According to r2SCAN on r2SCAN+rVV10 geometries, a surface O atom (bonded to Si, and to Zr of the adsorbate; 0.4 Å below the adsorbate-free surface's top heavy atom) beside the adsorbed product of the step O-H* + Zr(NMe2)4 → O-Zr(NMe2)3* + HNMe2 on α-cristobalite SiO2(101) surface with 4.9 single silanol groups per nm² (adsorbate coverage of 0.61 per nm²) (remark: the product may have lower forms) has a Bader atomic charge q(O) in the electronic ground state of -1.50 e and a Bader atomic charge q(O) in the core-hole final state, hole charge counted of -0.85 e.